Calculated properties

r²SCAN predicts that the (120) face of MgO₂Zn (#26) has a surface energy of 1.32 J/m². r²SCAN predicts that the (201) face of AgBe₂Ti₂ (#127) has a surface energy of 2.28 J/m². r²SCAN gives Nb₂O₉Sn₃Zn (#8) a magnetic moment per atom of 0.00 μB/atom. r2SCAN+rVV10 predicts that the (100) face of InKTe₂ (#140) has a surface energy of 0.31 J/m². r²SCAN predicts that half-Heusler FeSbV has a density ρ of 7.56 g/cc, an energy above the convex hull of competing phases of 66 meV/atom, a cohesive energy of 4.09 eV atom⁻¹ and a density of states at the Fermi level of 0.22 per eV per atom. r2SCAN, harmonic predicts that CaTa2N4 (Cmcm) has a frequency of the lowest-lying optic mode at the Brillouin-zone centre (r²SCAN, imaginary taken as negative) of -131 cm^-1, a highest zone-centre mode frequency from r²SCAN, neglecting LO–TO splitting of 882 cm^-1, a lowest cell-doubling phonon frequency (r2SCAN, negative if imaginary) of -94 cm^-1, a wavenumber of the largest imaginary mode at the r²SCAN level (written as negative, 0 if absent) of -131 cm^-1 and a maximum phonon frequency (r2SCAN) of 892 cm^-1. r²SCAN predicts that CsLiTeO4 (I-4) has a volume per atom of 20.5 Å³ per atom. r2SCAN+U gives B₁₅GaNi₈O₃₂ (#1) a magnetic moment per atom of 0.00 μB/atom. r2SCAN, against HSE06's band edges gives Rh on Ti's site in Ca3Ti2O7 (Cmc21) a donor transition level below the conduction band minimum of 2.37 eV, an energy of the defect's acceptor level (E_VBM = 0) of 2.04 eV and a min(E_T − E_V, E_C − E_T) for the deepest defect level of 2.02 eV. revTPSS predicts that HoIr (#221) (remark: 4f moments left out) has a magnetic moment per atom of 0.00 μB/atom. HSE06 predicts that beta-NOTa has a calculated E_g of 3.14 eV. Experimentally, NOTa (P21/c) has a band gap of 2.29 eV. the study of doping limits (r2SCAN+rVV10, against HSE06's band edges) predicts that Al₂Se₄Zn (#82) has an n-type doping limit below the conduction band minimum of 0.49 eV, an E_F − E_V at the p-type doping limit of 0.86 eV and a higher of the two doping limits, each measured into the gap from its band edge of 0.86 eV. RPBE predicts that the (131) face of FeIr₅ (#65) has a RPBE E_ad(CO) of -1.957 eV. HSE06 predicts that Ba₇Mn₆O₁₉ (#12) has a calculated E_g of 3.59 eV. r2SCAN+rVV10 predicts that BaI₆Sr₂ (#15) has a formation energy per atom of -1.97 eV atom⁻¹. r²SCAN predicts that double perovskite Ba₂CaO₆Te has a volume per atom of 14.8 Å³ per atom.